crystal & space group & case & theory & remark & result \\
\hline
MoSi2 & I4/mmm & cleavage through a sheet of V on Mo sites in the (001) plane, C11b structure, 2.44 V per nm² or 1 per 4 primitive cells of the plane, neutral cell, cut between atomic planes 1.33 Å apart, with Si outermost on both sides & r2SCAN & - & traction (at a rigid opening of 2.2 Å) 5.04 GPa \\
Pd2Al3 & P-3m1, no. 164 & cleavage along the (01-12) plane, Strukturbericht D5_13, fracture plane between atomic layers 1.93 Å apart, Pd+Al outermost on each half & r2SCAN & the indices depend on the axes' setting, which may be turned 180° about c from the usual one & traction (at a rigid opening of 0.15 Å) 11.7 GPa; traction (at a rigid opening of 0.3 Å) 18.4 GPa; traction (at a rigid opening of 0.45 Å) 21.6 GPa; traction (at a rigid opening of 0.6 Å) 22.3 GPa; traction (at a rigid opening of 0.8 Å) 21.1 GPa; traction (at a rigid opening of 1.05 Å) 18.0 GPa \\
ZrC & Fm-3m & cleavage on the (111) plane, cut between atomic planes 1.36 Å apart, with Zr outermost on one side and C on the other & r2SCAN & r2SCAN probably overstates the clean faces' magnetism & traction (at a rigid opening of 1.9 Å) 23.5 GPa; traction (at a rigid opening of 3.6 Å) 1.24 GPa \\
Cu3Sn & Pmmn, no. 59 & cleavage along the (001) plane, D0a, b < c < a setting, cleaved between planes 1.51 Å apart, Sn-terminated on both faces & r2SCAN & - & traction (at a rigid opening of 0.15 Å) 6.59 GPa; traction (at a rigid opening of 0.3 Å) 10.5 GPa; traction (at a rigid opening of 0.45 Å) 11.7 GPa; traction (at a rigid opening of 0.51 Å) 11.8 GPa; traction (at a rigid opening of 0.6 Å) 11.7 GPa; traction (at a rigid opening of 0.8 Å) 11.1 GPa \\
titanium diboride & P6/mmm, no. 191 & cleavage along the (0001) plane, structure type: AlB2, bulk layer spacing at the cut: 1.61 Å, terminations of the two faces: Ti/B & r2SCAN & r2SCAN probably overstates the clean faces' magnetism & traction (at a rigid opening of 0.15 Å) 26.3 GPa; traction (at a rigid opening of 0.3 Å) 42.0 GPa; traction (at a rigid opening of 0.45 Å) 50.3 GPa; traction (at a rigid opening of 0.6 Å) 53.4 GPa; traction (at a rigid opening of 0.66 Å) 53.7 GPa; traction (at a rigid opening of 0.8 Å) 52.7 GPa \\
indium arsenide & F-43m, no. 216 & cleavage along the (100) plane, cleaved between atomic layers 1.53 Å apart, one surface In-terminated and the other As-terminated & r2SCAN & - & traction (at a rigid opening of 1.4 Å) 13.0 GPa; traction (at a rigid opening of 1.9 Å) 6.60 GPa; traction (at a rigid opening of 2.6 Å) 2.44 GPa; traction (at a rigid opening of 3.6 Å) 0.60 GPa \\